C2Hf3N3SiZr3 (space group Cm, monoclinic), (010) face, 5.0-Å-thick slab / r2SCAN meta-GGA / work function: 3.2 eV